Computed values

r²SCAN gives K2Ag2US4 (potassium silver uranium sulfide) (#12) a U spin moment magnitude (with SOC) of 1.85 μ_B and a total spin moment (SOC included) of 1.91 μB per formula unit. r2SCAN+rVV10 predicts that Cs3CeSb2Te6 (C2/m) has a Ce spin moment magnitude (with SOC) of 1.04 μ_B. r²SCAN gives RbIrF6 (rubidium iridium fluoride) (#2) an Ir spin moment magnitude (with SOC) of 0.79 μ_B. r²SCAN predicts that SrPu(PO4)2 (#12) has a Pu spin moment magnitude (with SOC) of 3.39 μ_B and a total spin moment (SOC included) of 3.85 μB per formula unit. r2SCAN+rVV10 gives LiTl2EuCl6 (P21/c) a Eu spin moment magnitude (with SOC) of 6.13 μ_B. r2SCAN+rVV10 gives MnSb2N4H8S4 (#15) a Mn spin moment magnitude (with SOC) of 4.21 μ_B. r²SCAN predicts that Hf3Fe2Ir intermetallic (#123) has a Fe spin moment magnitude (with SOC) of 1.41 μ_B and a total spin moment (SOC included) of 1.21 μB per formula unit. r2SCAN+U predicts that KNpPuBr6 (potassium neptunium plutonium bromide) (#163) has a Np spin moment magnitude (with SOC) of 3.73 μ_B, a Pu spin moment magnitude (with SOC) of 5.34 μ_B and a total spin moment (SOC included) of 9.74 μB per formula unit. r²SCAN predicts that Fe2Pt3Cu (P4/mmm) has a Fe spin moment magnitude (with SOC) of 3.30 μ_B and a total spin moment (SOC included) of 7.31 μB per formula unit. r2SCAN+U gives Ti3VSb2(PO4)6 (#146) a V spin moment magnitude (with SOC) of 2.24 μ_B and a total spin moment (SOC included) of 1.00 μB per formula unit. r2SCAN+U predicts that MnPtTeO6 (P-31c) has a Mn spin moment magnitude (with SOC) of 4.30 μ_B. r²SCAN gives LaNpN2Te (#63) a Np spin moment magnitude (with SOC) of 1.80 μ_B, a N spin moment magnitude (with SOC) of 0.14 μ_B and a total spin moment (SOC included) of 1.90 μB per formula unit. r2SCAN+rVV10 gives TlCuPuSe2S (#11) a Pu spin moment magnitude (with SOC) of 4.11 μ_B. r²SCAN gives GdPaO4 (R-3m) a Gd spin moment magnitude (with SOC) of 6.86 μ_B. r²SCAN predicts that Ta4Cr2C3As3 (#15) has a Cr spin moment magnitude (with SOC) of 2.31 μ_B and a total spin moment (SOC included) of 4.59 μB per formula unit. r²SCAN gives K2EuTa2O7 (potassium europium tantalum oxide) (#139) a Eu spin moment magnitude (with SOC) of 6.67 μ_B.